{"compound": "zinc-blende indium phosphide", "system": "complex of a hydrogen interstitial and the phosphorus vacancy (H_i–V_P), charge +2, C3v symmetry, local vibrational mode: the 2nd highest of 2, a bend or wag of H across its bond to In, 2-fold degenerate", "method": "r²SCAN", "fraction of the mode's kinetic energy localized on the defect's H atom": 0.91}
{"compound": "cubic aluminum arsenide", "system": "complex of substitutional silicon on the aluminum site and substitutional silicon on the aluminum site (SiAl–SiAl), charge 0, Cs symmetry, local vibrational mode: the 2nd highest of 6 found about its light atoms, in a phonon gap", "method": "r²SCAN", "remark": "the defect has a further local mode, which wasn't calculated", "normalized kinetic energy distribution (KED) weight in the mode for a neighboring As atom 2.41 Å away from the defect's Si": 0.02}
{"compound": "hexagonal germania", "system": "complex of a hydrogen interstitial and a hydrogen interstitial (H_i–H_i), charge 0, C2 symmetry, local vibrational mode: the 5th highest of 5, a hindered rotation of H2, far from harmonic, in a phonon gap", "method": "r²SCAN", "fraction of the mode's kinetic energy on one of the two H atoms of the defect": 0.36, "fraction of the mode's kinetic energy on the other of the two defect H atoms": 0.30, "kinetic energy distribution (KED) fraction for one oxygen atom in the vicinity of the defect": 0.07, "vibration angle from the c-axis for one of the two defect H atoms [deg]": 33}
{"compound": "MgO", "space_group": "Fm-3m", "system": "B on Mg's site next to B on Mg's site, charge +2, Ci symmetry, local vibrational mode: the 6th highest of 8, mostly of atoms other than the defect's B and B", "method": "r²SCAN", "fraction of the mode's kinetic energy on the other of the two defect B atoms": 0.03, "fraction of the mode's kinetic energy on one of the two B atoms of the defect": 0.03}
{"compound": "wurtzite ZnO", "space_group": "P63mc", "system": "Ag on Zn's site next to Al on Zn's site, charge +1, C1 symmetry, local vibrational mode: the 4th highest of 8, mostly of atoms other than the defect's Al", "method": "r²SCAN", "mode kinetic energy fraction on O at 1.80 Å from the defect Al atom (higher value of 2 such neighbors)": 0.32, "mode kinetic energy fraction on O at 1.80 Å from the defect Al atom (lower value of 2 such neighbors)": 0.32, "normalized kinetic energy distribution (KED) weight in the mode for a neighboring O atom 1.79 Å away from the defect's Al": 0.22, "normalized kinetic energy distribution (KED) weight in the mode for a neighboring O atom 1.75 Å away from the defect's Al": 0.07, "fraction of the mode's kinetic energy localized on the defect's Al atom": 0.04}
{"compound": "ZnTe", "space_group": "F-43m", "system": "Cl on Te's site next to interstitial H, charge 0, C2v symmetry, local vibrational mode: the 2nd highest of 4, a bend or wag of H across its bonds to Zn and Zn", "method": "r²SCAN", "fraction of the mode's kinetic energy localized on the defect's H atom": 0.98, "fraction of the mode's kinetic energy localized on the defect's Cl atom": 0.02, "tilt of the defect H atom's oscillation direction away from ⟨100⟩ [deg]": 0}
{"compound": "wurtzite gallium nitride", "system": "complex of a beryllium interstitial and substitutional indium on the gallium site (Be_i–In_Ga), charge +2, Cs symmetry, local vibrational mode: the 3rd highest of 5, in a phonon gap", "method": "r²SCAN", "fraction of the mode's kinetic energy localized on the defect's Be atom": 0.45, "normalized kinetic energy distribution (KED) weight in the mode for a neighboring N atom 1.63 Å away from the defect's Be": 0.12, "normalized kinetic energy distribution (KED) weight in the mode for a neighboring N atom 1.68 Å away from the defect's Be": 0.09, "normalized kinetic energy distribution (KED) weight in the mode for a neighboring N atom 1.67 Å away from the defect's Be": 0.08, "kinetic energy fraction of the mode localized on a Ga neighbor at 2.24 Å from the defect Be": 0.04, "kinetic energy fraction of the mode localized on the larger contributor of the 2 Ga neighbors at 2.28 Å from the defect Be": 0.04}
{"compound": "zinc-blende GaP", "space_group": "F-43m", "system": "O on P's site next to interstitial H, charge +2, Cs symmetry, local vibrational mode: the 4th highest of 4, in a phonon gap", "method": "r²SCAN", "fraction of the mode's kinetic energy localized on the defect's O atom": 0.61, "kinetic energy fraction of the mode localized on the larger contributor of the 2 Ga neighbors at 2.06 Å from the defect O": 0.09, "fraction of the mode's kinetic energy on a Ga atom 2.06 Å from the defect's O atom (smaller fraction of 2 such atoms)": 0.08, "tilt of the defect O atom's oscillation direction away from ⟨100⟩ [deg]": 13}